Q: What does HSE06 on r2SCAN geometries give for an In atom (bonded to 5 O at 2.12 to 2.15 Å) in In-Zn-O in the amorphous phase (In:Zn at. ratio 2:1) (non-defective cell, melt-quench realization 5) (remark: such values missed their lab check, which had only other elements; a learned potential made the glass)?
A: The quadrupole coupling C_Q of ¹¹⁵In is 151 MHz.